Formula, System, Functional, Remark, Result
O_i in a-In-Ga-Zn-O (In:Ga:Zn = 1:3:2), "at a site where it rests at charge 0 as a peroxide ion, with O bonded to Ga at 1.87 Å, Zn at 2.03 Å, and O bonded to Zn at 2.13 Å, In at 2.20 Å, Fermi level at the conduction band minimum, against ½O2", HSE06 (relaxed in HSE06), "a learned potential made the glass; not checked against measurements, and a related check on crystals missed; one site in one model", formation energy in charge state -1 0.20 eV; formation energy in charge state -2 -1.29 eV
reaction Ru(dmbd)* → Ru* + dmbd* on Ru(0001), "dmbd: 2,3-dimethylbutadiene", optB88-vdW//rev-vdW-DF2, the same calculation in rev-vdW-DF2 missed its lab check; DFT didn't follow the whole path, activation energy from the adsorbed reactant 0.87 eV
"TaF5-adsorbed α-cristobalite SiO2 (101) surface, 4.9 single silanol groups/nm²", "coverage 0.61 per nm², intact", r²SCAN+rVV10, -, "shortest bond from adsorbate Ta to surface O 2.22 Å; min. d(H···F), H-bond with surface O-H as the donor 1.80 Å; largest-magnitude change in Ta-F bond length on adsorption (signed) 0.062 Å"
formation of [Cu(C4H13N3)(H2O)2]²⁺ from [Cu(H2O)6]²⁺ and C4H13N3 with release of 4 H2O in aqueous solution, "ligand, in any protonation state: diethylenetriamine", PBE0-D3(BJ)/SMD//B3LYP-D4 with no outer waters, the same calculation in ωB97M-V/SMD missed its lab check; the method's mean absolute error on like measurements is 8.8 log units, log₁₀ K_bind (25 °C) 31.7
AlI⁻ formation by electron attachment to gas-phase AlHI with loss of a neutral hydrogen atom, -, CCSD(T)//ωB97X-D3(BJ), not checked against measurements, "E_th (thermochemical, 0 K) 1.06 eV"
bare Cu(111) slab, "reaction Mo(MeCp)(CO)2(NO) → C8H6MoNO3* + H* (by C-H scission; Mo(MeCp)(CO)2(NO) = dicarbonyl(methylcyclopentadienyl)(nitrosyl)molybdenum), 0.88 nm² cell", optB88-vdW//r²SCAN+rVV10, r2SCAN+rVV10 missed its lab check on barriers; a lower path may exist, energy barrier with respect to the adsorbed state 1.59 eV; apparent activation energy relative to the separated reactants 0.79 eV
the gas-phase dissociation HfOCl → HfCl + O, -, ωB97M-V//ωB97X-D3(BJ), not checked against measurements, BDE(0 K) 7.30 eV
the reaction Al(hfac)(CH3)* → Al(hfac)* + CH3* on Rh(111), hfac: hexafluoroacetylacetonate, harmonic transition-state theory on rev-vdW-DF2, this method missed its lab check on barriers, "log10 of the forward rate constant in s⁻¹ at 200 °C 5.1; log10 of the forward rate constant in s⁻¹ at 300 °C 6.3; log10 of the forward rate constant in s⁻¹ at 400 °C 7.2; log10 of the site-normalized backward rate constant in s⁻¹ at unit coverages, 300 °C 10.6"